DFT results

* MgO3Zn2 in Cm, no. 8: DFT-PBE energy of formation -1.85 eV per atom
* magnesium monoxide in F-43m, no. 216: DFT-PBE energy of formation -2.63 eV per atom [experimental value: MgO (Fm-3m): formation enthalpy = -602 kJ/mol (298 K)]
* TaNbWS6 in Cm: SevenNet-l3i5 (machine-learned potential) (remark: doubtful: it includes the strain energy of another functional's geometry) energy of formation -0.94 eV per atom
* AlBNP in Cm: DFT (LDA) (remark: doubtful: it includes the strain energy of another functional's geometry) energy of formation -0.61 eV per atom
* zincblende gallium monoarsenide: PBE+D3(BJ) (remark: doubtful: it includes the strain energy of another functional's geometry) energy of formation -0.30 eV per atom [experimental value: formation enthalpy = -0.368 eV/atom (298 K)]
* Ga3PSb2 in Imm2, no. 44: DFT-r2SCAN energy of formation -0.29 eV per atom
* Sb3As5O12 in P1: PBE+D3 (remark: doubtful: it includes the strain energy of another functional's geometry) energy of formation -1.27 eV per atom
* PbSnBr4 in C2/m: DFT (LDA) (remark: doubtful: it includes the strain energy of another functional's geometry) energy of formation -1.06 eV per atom
* CdHgS2 in P3m1, no. 156: r2SCAN+rVV10 (remark: doubtful: it includes the strain energy of another functional's geometry) energy of formation -0.51 eV per atom
* K2SeBr3Cl3 in R-3m: PBE+D3(BJ) energy of formation -1.20 eV per atom
* HfS16Sn4Zr3 in P2/m, no. 10: PW91 (remark: doubtful: it includes the strain energy of another functional's geometry) energy of formation -1.05 eV per atom
* CoFe4Mn2Pt in P4/mmm, no. 123: PET-OMat-S (machine-learned potential) energy of formation 0.04 eV per atom
* Pb2SSe in P3m1, no. 156: PET-OMat-S (machine-learned potential) energy of formation -0.48 eV per atom
* AlGa3N4 in Amm2, no. 38: DFT-PBE energy of formation -0.62 eV per atom
* Bi2SeTe2 in R-3m, no. 166, isolated sheet, thickness 1 layer: PET-MAD-S 1.6+D3(BJ) (machine-learned potential) energy of formation -0.30 eV per atom
* CdMg3SSeTe2 in Pmm2, no. 25: PET-MAD-S 1.6+D3(BJ) (machine-learned potential) energy of formation -1.13 eV per atom
* SnSi3 in P3: MACE-MPA-0 (machine-learned potential) energy of formation 0.09 eV per atom
* niobium(II) oxide in Pm-3m, no. 221: DFT (LDA) energy of formation -2.45 eV per atom [experimental value: formation enthalpy = -419.7 kJ/mol (298 K)]
* Ge4SSe3 in Pm, no. 6: rev-vdW-DF2 energy of formation -0.28 eV per atom
* MgCdCaO3 in C2/m: DFT-PBEsol energy of formation -2.18 eV per atom
* NiO6Ti3 in R3, no. 146: DFT-PBEsol (remark: doubtful: it includes the strain energy of another functional's geometry) energy of formation -2.57 eV per atom
* N2NbTa in C2, no. 5: PET-OMat-S (machine-learned potential) energy of formation -1.13 eV per atom
* AsGe3P2, isolated sheet: revPBE energy of formation -0.03 eV per atom
* Mg10ZnCdO12 in P-1: SevenNet-0+D3(BJ) (machine-learned potential) energy of formation -2.57 eV per atom
* magnesium germanium nitride in P3m1, no. 156: DFT-PBEsol energy of formation -0.45 eV per atom
* CdHgIr2O6 in Amm2: MACE-MPA-0 (machine-learned potential) energy of formation -0.77 eV per atom
* MoSi4W in C2/m, no. 12: AM05 (remark: doubtful: it includes the strain energy of another functional's geometry) energy of formation -0.58 eV per atom
* rutile SnO2 in P42/mnm: DFT-PBEsol energy of formation -1.78 eV per atom [experimental value: formation enthalpy = -138.8 kcal/mol (rutile)]
* Al6As3P2Sb in Cm, no. 8: PET-MAD-S 1.6 (machine-learned potential) energy of formation -0.57 eV per atom
* Ta4WC5 in Immm: PET-MAD-S 1.6 (machine-learned potential) energy of formation -0.54 eV per atom
* P2Se3Y4 in P-6m2, no. 187: PET-MAD-S 1.6 (machine-learned potential) energy of formation -1.63 eV per atom
* Lu8Te in P-62m: LAK (remark: doubtful: it includes the strain energy of another functional's geometry) energy of formation -0.28 eV per atom